DFT results

- monoclinic HfO₂, point defect In(Hf), spin-1/2 center with charge 0 and roughly C1 symmetry: PBEsol on HSE06 geometries (remark: a lower, rearranged state exists) total spin-up minus spin-down population of the Hf atoms -0.03 electrons, total spin-up minus spin-down population of the In atoms 0.00 electrons, total spin-up minus spin-down population of the O atoms 1.02 electrons